Calculated properties

indium gallium aluminum antimonide (InGa₂Al₃Sb₆) in Pm, no. 6, Tl substitutional on Ga (site 1 of 2), 1 in every 8 substituted | SG4 (remark: doubtful: it includes the strain energy of another functional's geometry) | substitutional energy 0.68 eV
(0001) Mn surface in P6₃/mmc, no. 194, 15.9 Å thin film | DFT (PBEsol) | surface energy per unit area 3.04 J m⁻²
strontium platinum antimonide (SrPtSb) in P6̄m2, no. 187, (112̄0) slab, 9.0 Å thin film | r2SCAN meta-GGA | average nearest-neighbor distance ⟨dNN⟩ 2.788 Å | slab thickness between the outermost nuclei 7.413 Å | shortest nearest-neighbor distance 2.562 Å
manganese tin fluoride (Mn₂SnF₆) in P3̄1m, no. 162, (112̄0) slab, 5.5 Å thin film | r2SCAN meta-GGA | E_vac − E_CBM 2.39 eV
(101̄0) intermetallic IrRh₂Pt surface in R3̄m, no. 166, 7.8 Å thin film | r2SCAN meta-GGA | DOS within ~0.2 eV of EF 1.527 states/eV per atom
intermetallic Co₃Ni₂ in R3̄m, no. 166 | DFT-LDA | DOS within ~0.2 eV of EF 1.169 states/eV per atom | electron spin polarization in an energy window around EF -70.39 % | highest spin moment of any atom 1.571 μ_B
barium aluminum germanide (Ba₃Al₂Ge₂) in Immm, no. 71 | SevenNet-0 (machine-learned potential) | volume per atom 32.6 A^3/atom
NbMnIrAl in F-43m | DFT (PBEsol) | bulk modulus B 245 GPa
barium calcium silicide (BaCaSi) in Pnma, no. 62, (010) slab, 12.5 Å thin film | rMS-RPBEl | calculated electronic band gap 0.45 eV
ordered W₀.₅Mo₀.₅S₁.₅Te₀.₅ in Pm, no. 6, 2D form, number of layers: 1 | r²SCAN+rVV10 (remark: doubtful: it includes the strain energy of another functional's geometry) | ΔEf -0.71 eV atom⁻¹
BaIn2Ga in Amm2 | HSEsol | calculated electronic band gap 0.00 eV
HfSnS3Se in P-1 | DFT (PBEsol) | calculated widest gap in the density of states around EF 0.368 eV | calculated occupied-unoccupied gap 0.368 eV
MnZn3Te4 in P-42m, Cu substituting for Zn (site 2 of 2), 1 in 12 | DFT (PBEsol) (remark: doubtful) | M_tot per cell 0.408 μ_B | highest spin moment of any atom 4.151 μ_B
zirconium nickel germanide (ZrNiGe) in Pnma, no. 62, (100) slab, 9.8 Å thin film | r2SCAN meta-GGA | average nearest-neighbor distance ⟨dNN⟩ 2.468 Å | slab thickness between the outermost nuclei 9.372 Å | shortest nearest-neighbor distance 2.300 Å
In₆AlP₆As in R3m, no. 160, Ga substitutional on In (site 1 of 6), 1 in every 18 substituted | HSE06 hybrid DFT | substitutional energy -0.25 eV
Mg6AuZn in I4/mmm, (100) surface, 9.1 Å film | r2SCAN meta-GGA | surface energy per unit area 0.80 J m⁻²
(110) Rb₂TeSe₂ surface in Cmc2₁, no. 36, 12.7 Å thin film | N12-SX | E_vac − E_CBM 2.28 eV
(100) ordered Mg₀.₅Cd₀.₂₅Zn₀.₂₅O surface in I4̄2m, no. 121, 9.4 Å thin film | HSE06 hybrid DFT (remark: doubtful: it includes the strain energy of another functional's geometry) | surface energy per unit area 2.52 J m⁻²
ordered Mg₀.₅Zn₀.₅S in P4̄m2, no. 115, Cl substitutional on S, (001)-oriented, in-plane biaxial strain of +1.5%, 1 of 16 sites doped | DFT (PBEsol) | substitutional energy 1.36 eV
calcium tin selenide (Ca₃SnSe₄) in P4/mmm, no. 123, (110) slab, 14.7 Å thin film | HSE06 hybrid DFT | calculated lowest direct band-gap energy E_dir 1.128 eV
yttrium copper silicide (YCu₂Si₂) in I4/mmm, no. 139, (100) slab, 3.9 Å thin film | DFT (PBEsol) | DOS within ~0.2 eV of EF 0.383 states/eV per atom
(100) intermetallic Mg₂YIn₃ surface in Cmmm, no. 65, 4.5 Å thin film | HSE06 hybrid DFT | calculated electronic band gap 0.00 eV
Na3Sr3P2Sb in P31m, Si substituting for P, 1 in 6 | r2SCAN meta-GGA | M_tot per cell 0.998 μ_B | highest spin moment of any atom 0.178 μ_B
TiSnS₂Se₂ in P3̄m1, no. 164, Nb substitutional on Ti, 1 in every 4 substituted | PBEsol+SOC (remark: doubtful: the moment doesn't fit the electron count, so bands are partly filled on this k-mesh) | M_tot per cell 0.775 μ_B | highest spin moment of any atom 0.306 μ_B | largest single-atom μ_orb (magnitude) 0.005 μ_B